CsNi2F6 [Fd-3m]; r²SCAN+U; μ_0M_s 0.27 T; magnitude of the spin polarisation P at the Fermi energy 100 %; energy by which FM order is favored over the best competing order 43 meV per magnetic atom
Rb3Sb7 [R-3]; r²SCAN+rVV10; D_calc 4.04 g/cc; E_coh per atom 2.53 eV per atom
KMn2F6 [Fm-3m]; r²SCAN+U; electronic density of states at the Fermi level N(E_F) 0.112 per eV per atom
CsLi2SbS4 [I-42m, no. 121]; HSE06 hybrid DFT; calculated direct gap E_g^dir 3.37 eV